DFT results

transition-state theory on rev-vdW-DF2//r2SCAN+rVV10 run on bare W(110), MoCl5 adsorbed on a full inhibitor layer of butylsilane (bound by SiH3(nBu) → SiC4H11* + ½ H2; 4.7 per nm²), 1.48 nm² cell, gas at 10 Pa (remark: not checked against measurements; the adsorbed precursor is ionized, so this holds only at about one per cell; with estimated vibrations) finished: log10 of the equilibrium fractional coverage by the intact molecule, ignoring reactions (400 °C) = -5.6
transition-state theory on rev-vdW-DF2//r2SCAN+rVV10 run on a-HfO2 with 6.7 F/nm², bis(cyclopentadienyl)ruthenium adsorbed, 1.19 nm² slab cell, gas phase at 10 Pa (remark: not checked against measurements; one patch of a glass that a learned potential made; the slab has a lower form) finished: log10 of the equilibrium fractional coverage by the intact molecule, ignoring reactions (250 °C) = -5.5